According to rSCAN, NbVCo₂Sb₂ in P4̄m2 has a net magnetic moment of 0.3 μB/atom.